First-principles data

At the HSE06 on r2SCAN geometries level, a Zn atom (bonded to 4 O; 3.24 Å from the defect) at an O vacancy holding two H (charge 0; as two H on metals; the missing O was bonded to 2 In, 1 Ga and 1 Zn; nearest metals Ga at 2.1 Å, In at 2.2 Å, Zn at 2.3 Å, In at 2.5 Å and Zn at 3.2 Å) in amorphous-phase InGaZnO₄ (remark: such values missed their lab check; a learned potential made the glass; the sign means little, as η is near 1) shows a C_Q(⁶⁷Zn) of -23.2 MHz.